Computed values

LaPt₅P in P4/mmm
functional: GGA-PBEsol
C33: 284.9 GPa
C44: 24.49 GPa
Poisson's ratio from the Hill-averaged bulk and shear moduli: 0.398
polycrystalline longitudinal elastic wave velocity vl: 3.920 km/s
polycrystalline transverse sound velocity: 1.611 km/s
elastic-constant Debye temperature TD: 211.7 K